Simulation summary

intermetallic TaIrAl (space group P-62m), neutral Al on the Ta site, vs. pure elements, 27 atoms/cell; LAK (remark: doubtful: it includes the strain energy of another functional's geometry); defect formation energy: -0.2 eV
cadmium zinc telluride CdZnTe2 (space group P3m1), neutral native Zn interstitial, vs. pure elements, 36 atoms/cell; DFT (LDA) (remark: doubtful: it includes the strain energy of another functional's geometry); defect formation energy: 1.5 eV
V3Mo2Pd (space group P4/mmm), neutral Pd vacancy, 24-atom cell, from the pure elements; r2SCAN+SOC; defect formation energy: 2.3 eV
Al2Cu2NiPtTi2 (space group P-4m2), neutral Al on the Ni site, vs. pure elements, 32 atoms/cell; DFT-HSE06 (remark: doubtful: it includes the strain energy of another functional's geometry); defect formation energy: 1.3 eV
hafnium tungsten oxide Hf3WO8 (space group P2), neutral Hf-site vacancy (site 1 of 3), vs. pure elements, 24 atoms/cell; DFT-PBEsol; defect formation energy: 3.3 eV
intermetallic Sr2MgGa3Sn4 (space group C222), neutral Sn-site vacancy (site 3 of 3), vs. pure elements, 30 atoms/cell; MS0 (remark: doubtful: it includes the strain energy of another functional's geometry); defect formation energy: 0.7 eV
Pd2NiSe4 (space group Imma), neutral Ni-on-Se antisite (next to 2 Ni and 2 Pd), 28-atom cell, from the pure elements; DFT-PBEsol; defect formation energy: 2.3 eV
intermetallic Ni3Cu (space group I4/mmm), neutral Ni-site vacancy (site 2 of 3), 32-atom simulation cell, Ni-rich chemical potentials; DFT-PBEsol; defect formation energy: 1.5 eV